[r2SCAN shifted to the HSE06 gap] barium calcium rhodium oxide BaCa2RhO5 in Immm, #71: refractive index at 589 nm = 1.80